Simulation summary

| crystal | space group | case | method | remark | bulk elastic modulus [GPa] |
|---|---|---|---|---|---|
| MnPtTeSe | Pmma, No. 51 | 1:1 superlattice | PET-OMat-S (machine-learned potential) | not the ground state; doubtful: it relaxed to a cell whose proportions differ from the given one's by over 8% | 34 |
| PtNiCu | P3m1, No. 156 | - | PET-OMat-S (machine-learned potential) | - | 192 |